DFT results

Zr(NEtMe)4 adsorbed on bare β-Si3N4(0001) (coverage 0.67 per nm², intact) was studied in HSE06-D3//r2SCAN+rVV10 (remark: not checked against measurements; partly dissociated, with a bond stretched by over 18%; the surface is metastable, as it has a lower form), where its adsorption energy, negative when adsorption is favourable equals -8.78 eV.
Si2H6 adsorbed on Si-terminated C54-TiSi2(111) precovered with 10.3 CH3 per nm² (1.36 nm² cell) was studied in r2SCAN+rVV10//rev-vdW-DF2 (remark: the same calculation in rev-vdW-DF2 missed its lab check on clean surfaces; the surface itself rearranges; the layer rearranges into a lower form than its reference; an adsorbed state may be short-lived; the layer has a lower arrangement that the search missed; may include a further rebuilding of the surface), where its surface binding energy of the adsorbate, E_b (negative if bound) equals -0.31 eV.
Within RPBE-D3//r2SCAN+rVV10, SiMe3(NMe2) adsorbed on GaN(10-10), with one NH2 on each top Ga and one H on each top N (coverage 1.01 per nm², intact) (remark: not checked against measurements) is found to have an adsorption energy, negative when adsorption is favourable of -0.60 eV.
CO on unpassivated GaP(110) (coverage 0.80 per nm², intact) was studied in HSE06-D3//r2SCAN+rVV10 (remark: the same calculation in r2SCAN+rVV10 missed its lab check), where its adsorption energy, negative when adsorption is favourable equals -0.49 eV.
Within RPBE//rev-vdW-DF2, AlCl3 adsorbed on Al/Sc-terminated Al3Sc(111) precovered with 2.5 Me-amd per nm² (2.03 nm² cell, Me-amd: N,N'-dimethylacetamidinate) (remark: the same calculation in rev-vdW-DF2 missed its lab check on clean surfaces; the layer rearranges into a higher form than its reference, and a lower one may exist) is found to have a surface binding energy of the adsorbate, E_b (negative if bound) of 0.28 eV.
Within RPBE//rev-vdW-DF2, adsorbed RuO4 on Ru(10-15) with preadsorbed Si at 5.9 atoms/nm² (1.35 nm² cell) (remark: the same calculation in rev-vdW-DF2 missed its lab check on clean surfaces) is found to have a surface binding energy of the adsorbate, E_b (negative if bound) of -4.72 eV.
adsorbed NH3 on Rh(111) with preadsorbed O at 11.9 atoms/nm² (1.01 nm² cell) was studied in rev-vdW-DF2 (remark: this method missed its lab check on clean surfaces), where its surface binding energy of the adsorbate, E_b (negative if bound) equals -1.44 eV and its E_ads − E_ads(clean surface), positive if weaker equals -0.30 eV.
pyridine adsorbed on hydroxylated tetragonal SrTiO3(001), SrO-ended, with 3.3 OH that bridge two Sr and 3.3 lattice OH per nm² (coverage 0.83 per nm², intact) was studied in RPBE-D3//r2SCAN+rVV10 (remark: not checked against measurements; the real surface's reconstruction is left out; the surface is metastable, as it has a lower form), where its adsorption energy, negative when adsorption is favourable equals -0.71 eV.